Computed values

Calculations on SrRuFeO₆ in P3̄1c (under biaxial strain of -4.5% in the (0001) plane) with PBEsol (remark: doubtful) yield a net magnetization of 0.00 μB/atom.

With PET-OMat-S (machine-learned potential), we obtain for Ni₃In₂ in P3̄m1 an elastic constant C44 of 41.85 GPa, a Poisson's ratio (Hill) of 0.406, a polycrystalline longitudinal sound velocity of 4.061 km s⁻¹, a transverse elastic wave velocity in the polycrystal of 1.617 km s⁻¹ and a Debye characteristic temperature from elastic data of 216.6 K.

Calculations on LaAuO₂ in Pnnm with MACE-MPA-0 (machine-learned potential) yield a VRH shear modulus G of 28.32 GPa, a Young's modulus E in the Hill approximation of 75.14 GPa, a Poisson's ratio (Hill) of 0.327, a polycrystalline longitudinal sound velocity of 3.544 km s⁻¹, a transverse elastic wave velocity in the polycrystal of 1.799 km s⁻¹ and a Debye characteristic temperature from elastic data of 231.4 K.

With MS-PBEl, we obtain for Ti₂AlC MAX phase (uniaxial [11̄00] strain of -1%) an atomic volume of 13.9 Å³/atom.

With r²SCAN, we obtain for Sc₃IrO in R3̄c a near-Fermi-level density of states (DOS, window half-width ≈ 0.2 eV) of 0.949 states/eV per atom.

Calculations on In4HgSe3 in P2/c with LDA yield a near-Fermi-level density of states (DOS, window half-width ≈ 0.4 eV) of 0.309 states/eV per atom.

Calculations on SrVF6 in Fm-3m with TASK yield a net magnetization of 0.12 μB/atom.

Calculations on GaSb₂Se in R3m (under +3.6% shear between [0001] and [112̄0]) with rev-vdW-DF2 yield a near-Fermi-level density of states (DOS, window half-width ≈ 0.2 eV) of 0.416 states/eV per atom, a ⟨v_F⟩ of 6.469 10⁵ m/s, an E(ε) − E(0) of 0.001 meV per atom and a shear stress τ of 0.157 GPa.

With r²SCAN, we obtain for Al2Cu3 in R-3m a theoretical band gap of 0.00 eV. In the lab, Al2Cu3 (δ) shows a band gap of 0 eV (metallic, no gap).

Calculations on Pb₂Hg₂SSe₃ in R3m with SG4 yield an E_f of -0.19 eV/atom.

With rev-vdW-DF2, we obtain for Zr2Pt2Se5Te3 in P3m1 (+2.4% biaxial strain in the (0001) plane, other dimensions held) a near-Fermi-level density of states (DOS, window half-width ≈ 0.4 eV) of 0.372 states/eV per atom, an E(ε) − E(0) of 12.43 meV per atom and a mean in-plane stress σ_∥ (positive = tensile) of 3.226 GPa.

With rev-vdW-DF2+SOC, we obtain for ZrCo₂Zn in Fm3̄m a near-Fermi-level density of states (DOS, window half-width ≈ 0.2 eV) of 0.347 states/eV per atom.

With SevenNet-0 (machine-learned potential), we obtain for MgLa2Zn3 in P4/mmm a bulk modulus of 40 GPa.

Calculations on Hf₄Si₂CO in P3̄m1 with SevenNet-0 (machine-learned potential) (remark: doubtful: it relaxed to a cell whose proportions differ from the given one's by over 8%) yield a VRH shear modulus G of 64.81 GPa, a Young's modulus E in the Hill approximation of 170.5 GPa, an elastic constant C11 of 237.1 GPa, an elastic constant C12 of 126.5 GPa, an elastic constant C13 of 124.1 GPa and an elastic constant C33 of 179.2 GPa.

With EAM (force field), we obtain for Fe₄Ni₅ in I4/m (under 15 GPa) an atomic volume of 10.3 Å³/atom.

Calculations on K3Ag3SbAs in R3m (at 6 GPa) with evGW0@PBEsol yield a strong optical absorption onset E_onset at 10 μm⁻¹ of 1.981 eV, a 589 nm reflectivity of 37.77 %, an index of refraction at 589 nm of 4.065, a k at 589 nm of 0.690, an index of refraction at 193 nm of 1.195 and a k at 193 nm of 1.443.

Calculations on WSe₂ (tungsten diselenide) in P6̄m2 (under biaxial strain of +3% in the (0001) plane) with r²SCAN+rVV10 yield a CBM effective mass of 0.44 m0.

Calculations on Ba₃MoO₆ in C2/m with r²SCAN yield a CBM effective mass of 0.88 m0.

With r²SCAN+SOC, we obtain for CdHfNbC in P2/m an E_f of -0.54 eV/atom.

Calculations on Hg6S4SeTe in P3m1 (-3% uniaxial strain along [11-20], other dimensions held) with PBE0 (remark: doubtful) yield a theoretical minimum direct band gap of 0.777 eV.

Calculations on tetragonal BaNi₂As₂ with SevenNet-0 (machine-learned potential) yield an atomic volume of 20.4 Å³/atom.

With r²SCAN, we obtain for HfTi₂Cr₂N₅ in R3m (under biaxial strain of +2.4% in the (0001) plane) a strain along the (0001) plane normal of -1.488 %.

With HSE12s, we obtain for Fe3PdPtNi7 in Pmmm (remark: doubtful: the cell isn't fully relaxed) an atomic volume of 13.1 Å³/atom.

With r²SCAN, we obtain for W₃MoN₄ in Fmm2 a near-Fermi-level density of states (DOS, window half-width ≈ 0.4 eV) of 0.505 states/eV per atom and a ΔE relative to the Imm2 configuration of 0.993 meV per atom.

Calculations on chalcopyrite zinc germanium phosphide in I4̄2d (uniaxial [110] strain of +3%) with HSE06 yield an average lateral strain of -0.687 %.

Calculations on LaScAl2O6 in P4/mmm (at 9 GPa) with r²SCAN+rVV10 yield a directional harmonic mean hole mass ⟨1/m_h*⟩⁻¹ of 0.843 m0.

With r²SCAN, we obtain for PbMn₂Cl₆ in P3̄1m (uniaxial [0001] strain of +2%) (remark: doubtful) a directional harmonic mean hole mass ⟨1/m_h*⟩⁻¹ of 1.520 m0.

Calculations on C₁₀H₂CuF₁₂O₄ in P1̄ (under 1 GPa) with r²SCAN+D3(BJ) yield a lowest q = 0 optical phonon frequency ν_opt (minus sign if imaginary) of 33.68 cm^-1.

Calculations on RbAlP in C2/m (on the lattice of RbInP) with r²SCAN yield a theoretical minimum direct band gap of 1.202 eV.

Calculations on CsKCa₂P₂ in P4mm with RPA@r²SCAN yield an E_f of -0.92 eV/atom.

Calculations on ScSe (scandium monoselenide) in P6₃/mmc (lattice fixed to that of ScTe) with rev-vdW-DF2 yield a near-Fermi-level density of states (DOS, window half-width ≈ 0.2 eV) of 0.983 states/eV per atom.

With MACE-MPA-0 (machine-learned potential), we obtain for Ca₂AgAuAs₂ in P6̄m2 an atomic volume of 22.7 Å³/atom.